Calculated properties

## monoclinic BrF₂RbSn in P2₁/m
r2SCAN with spin–orbit coupling results
bandgap (r2SCAN, SOC included): 3.42 eV

## monoclinic LaN₄PaSr₂ in P2/m
r2SCAN with spin–orbit coupling results
bandgap (r2SCAN, SOC included): 0.84 eV

## UTiO5 in C2/c
r2SCAN with spin–orbit coupling results
bandgap (r2SCAN, SOC included): 1.73 eV

## triclinic C₂₀H₁₈N₄O₁₂S₂ in P1̄
r2SCAN with spin–orbit coupling results
bandgap (r2SCAN, SOC included): 2.67 eV

## tetragonal FrH₂Na in P4/nmm
r2SCAN with spin–orbit coupling results
bandgap (r2SCAN, SOC included): 3.01 eV

## C16H13BrO4 in P-1
r2SCAN with spin–orbit coupling results
bandgap (r2SCAN, SOC included): 2.67 eV

## Ca4SbI5 in C2/m
r2SCAN with spin–orbit coupling results
bandgap (r2SCAN, SOC included): 1.72 eV

## tetragonal Cl₅CuFr₂ in I4mm
r2SCAN with spin–orbit coupling results
bandgap (r2SCAN, SOC included): 0.35 eV

## C20H23N3O7 in P1
r2SCAN with spin–orbit coupling results
bandgap (r2SCAN, SOC included): 2.17 eV

## RbTlRuBr6 in P312
r2SCAN with spin–orbit coupling results
bandgap (r2SCAN, SOC included): 0.66 eV

## orthorhombic C₄H₁₁Br₂N in Pnma
r2SCAN with spin–orbit coupling results
bandgap (r2SCAN, SOC included): 4.49 eV

## CoAu3(NH3)6(CN)6·2H2O in P-1
r2SCAN with spin–orbit coupling results
bandgap (r2SCAN, SOC included): 2.59 eV